The neutral Zr vacancy in Zr₂AgAl₂ [P4/mbm, tetragonal] (periodic cell with 40 atoms) was studied in hybrid DFT (HSE06), where its density of states within about 0.4 eV of the Fermi level equals 0.406 states/eV per atom.
Within DFT (r2SCAN), SrZrF₆ (strontium hexafluorozirconate) [Fm3̄m, cubic] is found to have a volume of 21.8 Å³ per atom.
Hf₄CoBi₂ [C2/c, monoclinic] was studied in DFT (r2SCAN), where its density of states within about 0.4 eV of the Fermi level equals 0.682 states/eV per atom.
Within DFT-PBEsol, TiVSi₄ [C2/m, monoclinic] is found to have a bulk modulus of 151 GPa.
Within r2SCAN+rVV10, the (100) surface of TaPt2Ni [Pmmn] (6.6 Å film) is found to have a work function of 5.07 eV.
Within DFT (r2SCAN), ScZrS₃ [P6̄c2, hexagonal] is found to have a formation energy of -1.98 eV per atom.
Cd substituting for Ca in CaAl4 [I4/mmm] (1 in 9) was studied in hybrid DFT (HSE06), where its density of states within about 0.4 eV of the Fermi level equals 0.278 states/eV per atom.
ordered Pd₃PtZn₁.₅Cd₀.₅ [I4mm, tetragonal] was studied in PET-OMat-S (machine-learned potential), where its elastic Debye temperature equals 275.8 K.